crystal  space group  case  functional  remark  result
Ge1 Ir1 Ta1  F-43m, cubic  +2.4% biaxial strain in the (110) plane  SevenNet-l3i5 (machine-learned potential)  -  strain energy Es 14.21 meV/atom; average in-plane normal stress (+ tensile, − compressive) 5.137 GPa
As2 Ga4 N1 P1  P-42m, tetragonal  -  PET-MAD-S 1.6 (machine-learned potential)  -  formation energy per atom -0.31 eV atom⁻¹
Gd3 O1 Sc1  Pm-3m, cubic  +1.2% biaxial strain in the (001) plane  DFT (r2SCAN)  not the ground state  lowest ω_opt(Γ) (< 0 if imaginary) 85.48 cm⁻¹
Pd1 Zn3  P6₃/mmc, hexagonal  -  r2SCAN+SOC  -  formation energy per atom -0.35 eV atom⁻¹